Computed values

According to LAK with a full core hole on r2SCAN geometries, an O atom (neighbours Ga at 1.82 Å (which has 4 O), Zn at 1.96 Å (4 O), In at 2.05 Å (5 O)) in low-density amorphous InGaZnO4 (5.53 g/cm³) (pristine structure from quench run 2, 1 eV line broadening, absolute energy scale set by the measured peak of ZnO) (remark: not checked against measurements; a learned potential made the glass) has a peak cross-section of the O K-edge absorption (1st of 3 peaks) of 1.05 Mb, a peak cross-section of the O K-edge absorption (2nd of 3 peaks) of 0.86 Mb and a peak cross-section of the O K-edge absorption (3rd of 3 peaks) of 0.38 Mb.